* Ca/Nb co-substituted Pca2₁ HfO<sub>2</sub> (Ca on 6.25% of cation sites, Nb on 12.5% of cation sites), zero stress, single Hf<sub>26</sub>Nb<sub>4</sub>Ca<sub>2</sub>O<sub>64</sub> SQS, single domain, axis 1 ∥ long axis, axis 3 ∥ P (fluorite reference): r2SCAN meta-GGA (remark: not checked against measurements; linear only in small strains) piezoelectric stress constant e33 -1.37 C/m², piezoelectric stress constant e31 -2.13 C/m², piezoelectric stress constant e32 -1.59 C/m², piezoelectric stress constant e15 -0.20 C/m², piezoelectric stress constant e24 1.22 C/m²
* polar orthorhombic (Pca21) HfO2 with Y on 12.5% of the cation sites and Mo on 6.25% of the cation sites, stress-free, one quasi-random Hf26Y4Mo2O64 cell, single domain, axis 1 the long one and 3 along the polarization as counted from fluorite: DFT-LDA (remark: not checked against measurements) piezoelectric stress constant e33 -1.71 C/m², piezoelectric stress constant e31 -1.67 C/m², piezoelectric stress constant e32 -1.54 C/m², piezoelectric stress constant e15 -0.22 C/m², piezoelectric stress constant e24 0.73 C/m²
* wurtzite GaN with 16.7% Be and 16.7% Ge on the cation sublattice, σ = 0, monodomain, single SQS configuration, Ga<sub>32</sub>Be<sub>8</sub>Ge<sub>8</sub>N<sub>48</sub>: DFT-LDA (remark: not checked against measurements) piezoelectric stress constant e33 0.69 C/m², piezoelectric stress constant e31 -0.37 C/m², piezoelectric stress constant e15 -0.25 C/m², thin-film piezoelectric stress constant e31,f (clamped) -0.53 C/m²
* Sc/W co-substituted Pca2₁ Hf<sub>0.5</sub>Zr<sub>0.5</sub>O<sub>2</sub> (Sc on 12.5% of cation sites, W on 6.25% of cation sites), zero stress, single Hf<sub>13</sub>Zr<sub>13</sub>Sc<sub>4</sub>W<sub>2</sub>O<sub>64</sub> SQS, single domain, axis 1 ∥ long axis, axis 3 ∥ P (fluorite reference): HSE06 hybrid DFT (remark: not checked against measurements) piezoelectric stress constant e33 -1.71 C/m², piezoelectric stress constant e31 -2.84 C/m², piezoelectric stress constant e32 -1.86 C/m², piezoelectric stress constant e15 -0.54 C/m², piezoelectric stress constant e24 0.42 C/m²